DFT results

Crystal, Symmetry, Functional, Atomic volume [A^3/atom]
Ge2Si, Pmn21, SevenNet-l3i5 (machine-learned potential), 22.5